Compound & Space group & System & Theory & Remark & Result \\
\hline
ZnO:V (P63mc, [V] = 2.6×10²¹ cm⁻³, 6.25% of Zn sites) & - & neutral dopants arranged periodically, fixed undoped r2SCAN cell, without spin-orbit interaction & HSE06 on r2SCAN geometries & this method missed its lab check & rigid-band blue shift of the absorption edge of the undoped host at the same electron density 1.999 eV; rigid-band electron optical effective mass of the undoped host at equal carrier density 0.550 m0; unscreened ħω_p (undoped host, rigid bands, same electron concentration) 2.57 eV \\
RuO2 & P42/mnm & Cl migration by the interstitial mechanism, at rest Cl takes a site of O and pushes that atom out, at the highest saddle for diffusion in three dimensions, Cl next to 6 O and 3 Ru, host O displaced off the lattice sites & r²SCAN & run without spin, though r2SCAN would give the crystal moments & shortest Cl-O interatomic distance 2.05 Å; shortest Cl-Ru interatomic distance 2.24 Å; d(Cl–V_O) with the vacancy at the nearest ideal O site 1.01 Å \\
amorphous InGaZnO$_4$ quenched at 270 K/ps & - & O atom (bonded to 2 Ga and 2 Zn; 3.17 Å from the defect) at an O vacancy with one H 2.1 Å away (charge -1; as H on metal; the missing O was bonded to 1 Ga and 3 Zn; the metals nearest to the vacant site are Ga at 1.7 Å, Zn at 1.8 Å, Zn at 2.0 Å, Zn at 2.6 Å and Zn at 2.7 Å) & r²SCAN & not checked against measurements; a learned potential made the glass; it may ionize in a larger cell; metals trap two of the electrons, and in HSE06 such forms are almost never as stable as charge +1; includes a lasting rearrangement of the glass; without the cell's charged background, about 0.2 eV higher per unit of positive charge; with the core hole its sign may differ & initial-state contribution to the O 1s binding energy shift from the average over O atoms in the defect-free film 0.06 eV; initial-state O 1s core-level binding energy shift relative to the same atom in the defect-free structure 0.02 eV \\
ferroelectric orthorhombic (Pca2_1) Hf$_{0.5}$Zr$_{0.5}$O$_2$(111) sandwiched between short-circuited Pt(111) electrodes & - & 6 cation planes thick, ordered alloy, fcc Pt strained to fit the film, abrupt single-domain model, polarization counted from cubic fluorite, with 1/2 O removed for each outermost cation at its top interface, polarized toward the top interface & LDA on r2SCAN+rVV10 geometries & not checked against measurements; an electrode reconstructed; an electrode reconstructed in the reference capacitor; includes any change in the interface's reconstruction & energy relative to the stoichiometric interface (O$_2$ reference at 0 K, uncorrected) 2.87 eV per O removed \\
unpassivated GaN(10$\bar{1}$0) surface & - & etch step PF3(g) → F (on 1 Ga) + PF2 (on 1 Ga and 1 N), with the surface's Ga-N formed, and Ga-N parted (PF3 breaking its P-F bond), in-plane cell area of 0.99 nm² & RPBE//r2SCAN+rVV10 & not checked against measurements; the path starts from an adduct; the saddle covers only a later part of the step; the saddle covers only part of the step & reverse barrier height 1.44 eV \\
a parallel bilayer of CdBr2 in AbC CaB stacking & - & sites lettered from the bottom, anions in capitals & DFT-LDA & not checked against measurements & relative energy with respect to AbC AbC stacking 50.79 meV per unit cell; vertical distance between the nearest atomic planes of adjacent layers 3.722 Å \\
nitrogen vacancy (V_N) in the vicinity of the SiO$_2$/GaN(1$\bar{1}$00) interface & - & depth 1.7 Å in GaN from interface 1, 4 Ga nearest neighbours & HSE & one site in one model & total spin magnetisation in charge state -3 0.00 μB; shortest Ga-Ga distance across the vacancy in charge state -3 2.47 Å \\
Zn_6/β-Si$_3$N$_4$(10$\bar{1}$0), NH$_2$ density 4.5 nm⁻², NH density 4.5 nm⁻² & - & lowest-energy structure found, unreacted with the surface & HSE06+D3(BJ)//r2SCAN+rVV10 & the same calculation in r2SCAN+rVV10 missed its lab check; a lower structure may have been missed & energy released per atom when isolated adatoms aggregate into the cluster (positive if exothermic) 0.17 eV; energy released per atom on forming the adsorbed cluster from free gas-phase atoms (positive if exothermic) 0.57 eV; binding energy relative to separate adsorbed clusters of 4 and 2 atoms (positive if bound) 0.22 eV \\